Simulation summary

SrGe2F6 (C2/m) by r²SCAN+rVV10 => C11 58.0 GPa, C12 24.5 GPa, C13 24.2 GPa, C22 95.7 GPa, C23 28.9 GPa, C33 44.7 GPa
B3 Li5 Na4 O9 (No. 15) by r²SCAN => C11 109 GPa, C12 47.1 GPa, C13 46.5 GPa, C22 134 GPa, C23 39.1 GPa, C33 129 GPa
Cu2 Ga1 Ti1 (No. 225) by r²SCAN => C11 176 GPa, C12 139 GPa, C44 101 GPa
Hf5 S8 (No. 166) by r²SCAN => C11 174 GPa, C12 41.8 GPa, C13 51.1 GPa, C33 118 GPa, C44 53.4 GPa, C14 -16.4 GPa